{"formula": "gas-phase ion-pair formation e⁻ + Hf(NMe2)3(OMe) → Hf(NMe2)3⁺ + OCH3⁻ + e⁻", "xc": "ωB97M-V//ωB97X-D3(BJ)", "remark": "not checked against measurements", "0 K thermochemical threshold energy [eV]": 9.07}
{"formula": "dissociative electron capture by gaseous SiHClBrI to give SiHBrI + Cl⁻", "xc": "PBE0-D3(BJ)//ωB97X-D3(BJ)", "remark": "not checked against measurements", "0 K thermochemical threshold energy [eV]": 0.91}
{"formula": "the gas-phase dissociative ionization e⁻ + Ni(CO)2(PH3) → Ni(CO)(PH3)⁺ + CO + 2 e⁻", "xc": "CCSD(T)//ωB97X-D3(BJ)", "remark": "not checked against measurements; some of this molecule's thresholds have a large triples correction", "0 K thermochemical threshold energy [eV]": 8.59}
{"formula": "gas-phase dissociative ionization e⁻ + EtCHO → C2H5⁺ + HCO + 2 e⁻", "case": "parent molecule: propanal", "xc": "ωB97M-V//ωB97X-D3(BJ)", "0 K thermochemical threshold energy [eV]": 11.54}
{"formula": "reaction MoOF2(g) + e⁻ → MoOF⁺(g) + F(g) + 2e⁻", "xc": "PBE0-D3(BJ)//ωB97X-D3(BJ)", "remark": "not checked against measurements", "0 K thermochemical threshold energy [eV]": 13.97}
{"formula": "gas-phase dissociative electron attachment e⁻ + InEt(hmds) → InEt⁻ + hmds", "case": "hmds: bis(trimethylsilyl)amido", "xc": "B2GP-PLYP-D3(BJ)//ωB97X-D3(BJ)", "remark": "not checked against measurements", "0 K thermochemical threshold energy [eV]": 2.06}
{"formula": "gas-phase dissociative ionization e⁻ + AlMe2(OAc) → AlMe2⁺ + OAc + 2 e⁻", "xc": "CCSD(T)//ωB97X-D3(BJ)", "remark": "not checked against measurements", "0 K thermochemical threshold energy [eV]": 12.28}
{"formula": "the gas-phase dissociative electron attachment e⁻ + InH2(OMe) → InH(OMe)⁻ + H", "xc": "r2SCAN-D4//ωB97X-D3(BJ)", "remark": "not checked against measurements", "0 K thermochemical threshold energy [eV]": 1.07}
{"formula": "the gas-phase dissociative electron attachment e⁻ + TeO2Br → TeO2 + Br⁻", "xc": "r2SCAN-D4//ωB97X-D3(BJ)", "remark": "not checked against measurements", "0 K thermochemical threshold energy [eV]": -2.26}
{"formula": "gas-phase ion-pair formation e⁻ + GaCl2(SMe) → GaCl(SMe)⁺ + Cl⁻ + e⁻", "xc": "CCSD(T)//ωB97X-D3(BJ)", "remark": "not checked against measurements", "0 K thermochemical threshold energy [eV]": 8.12}
{"formula": "gas-phase dissociative ionization e⁻ + Se(NH2)(OiPr) → Se(NH2)⁺ + OiPr + 2 e⁻", "xc": "CCSD(T)//ωB97X-D3(BJ)", "remark": "not checked against measurements", "0 K thermochemical threshold energy [eV]": 10.89}
{"formula": "gas-phase dissociative electron attachment e⁻ + ZnCpMe → ZnCp + CH3⁻", "xc": "ωB97M-V//ωB97X-D3(BJ)", "remark": "not checked against measurements", "0 K thermochemical threshold energy [eV]": 3.04}
{"formula": "gas-phase ion-pair formation e⁻ + MgCp(NCO) → MgCp⁺ + NCO⁻ + e⁻", "xc": "B2GP-PLYP-D3(BJ)//ωB97X-D3(BJ)", "remark": "not checked against measurements", "0 K thermochemical threshold energy [eV]": 7.95}
{"formula": "the gas-phase ion-pair formation e⁻ + LuMe2 → LuMe⁺ + CH3⁻ + e⁻", "xc": "PBE0-D3(BJ)//ωB97X-D3(BJ)", "remark": "not checked against measurements", "0 K thermochemical threshold energy [eV]": 8.64}
{"formula": "gas-phase dissociative electron attachment e⁻ + TaEt → Ta + C2H5⁻", "xc": "B2GP-PLYP-D3(BJ)//ωB97X-D3(BJ)", "remark": "not checked against measurements; an atom's spin-orbit lowering may be too small", "0 K thermochemical threshold energy [eV]": 2.66}
{"formula": "the gas-phase ion-pair formation e⁻ + HfOI2 → HfI2⁺ + O⁻ + e⁻", "xc": "r2SCAN-D4//ωB97X-D3(BJ)", "remark": "not checked against measurements", "0 K thermochemical threshold energy [eV]": 13.24}
{"formula": "gas-phase dissociative electron attachment e⁻ + SiMe3(OEt) → SiMe2(OEt) + CH3⁻", "xc": "PBE0-D3(BJ)//ωB97X-D3(BJ)", "remark": "not checked against measurements", "0 K thermochemical threshold energy [eV]": 3.90}
{"formula": "the gas-phase ion-pair formation e⁻ + HfF4(NCMe) → HfF4⁻ + MeCN⁺ + e⁻", "case": "NCMe: acetonitrile", "xc": "ωB97M-V//ωB97X-D3(BJ)", "remark": "not checked against measurements", "0 K thermochemical threshold energy [eV]": 12.30}
{"formula": "dissociative electron attachment to gas-phase Ru(CO)2(N2) producing Ru(CO)2⁻ and N2", "xc": "r2SCAN-D4//ωB97X-D3(BJ)", "remark": "not checked against measurements", "0 K thermochemical threshold energy [eV]": -0.50}
{"formula": "dissociative electron attachment to gas-phase BCl2(OH2) producing BCl2⁻ and H2O", "xc": "B2GP-PLYP-D3(BJ)//ωB97X-D3(BJ)", "remark": "not checked against measurements", "0 K thermochemical threshold energy [eV]": -0.95}
{"formula": "the gas-phase dissociative electron attachment e⁻ + P(SH)2 → P(SH) + SH⁻", "xc": "ωB97M-V//ωB97X-D3(BJ)", "remark": "not checked against measurements; a ground state's spin is unsure", "0 K thermochemical threshold energy [eV]": 0.54}
{"formula": "gas-phase dissociative ionization e⁻ + HfMeCl3 → HfCl3 + CH3⁺ + 2 e⁻", "xc": "r2SCAN-D4//ωB97X-D3(BJ)", "remark": "not checked against measurements", "0 K thermochemical threshold energy [eV]": 13.35}
{"formula": "gas-phase electron-impact dissociative ionization e + GeCl2(OH2) → GeCl2⁺ + H2O + 2e", "xc": "r2SCAN-D4//ωB97X-D3(BJ)", "remark": "not checked against measurements", "0 K thermochemical threshold energy [eV]": 10.56}
{"formula": "gas-phase dissociative electron attachment e⁻ + As(OMe)3 → As(OMe)2 + OCH3⁻", "xc": "CCSD(T)//ωB97X-D3(BJ)", "remark": "not checked against measurements", "0 K thermochemical threshold energy [eV]": 1.89}